DFT results

PBEsol on r²SCAN+rVV10 geometries gives a freestanding ZrO₂ membrane with (001) faces and 6 cation layers, derived from the monoclinic P21/c polymorph (La-doped on Zr sites in a 2×1 cell, 2 La and 1 O vacancy per 54 Å² cell, bare, dopants in the middle layers) (remark: not checked against measurements; the doped film is only metastable) an energy to incorporate lanthanum from hexagonal La₂O₃ while expelling monoclinic ZrO₂ of 0.352 eV per La and an unsigned change in vacuum-level step relative to the undoped film of 0.33 eV. PBEsol on r²SCAN+rVV10 geometries predicts that a free-standing (100) film of 6 cation layers cut from polar orthorhombic (Pca21) Hf0.5Zr0.5O2 (polar axis c, Hf and Zr in alternate planes, 1×2 cell, bare, doped with 1 La for Hf and 1 F for O per 51 Å² cell, dopants in the second cation layer at the face with the lower vacuum level before doping) (remark: not checked against measurements) has an energy of solution of La from hexagonal La₂O₃ and HF, releasing monoclinic HfO₂ and H₂O of -0.835 eV per La and a ΔE_vac(doped) − ΔE_vac(undoped), both taken as the originally higher-E_vac face minus the originally lower one of -0.53 eV.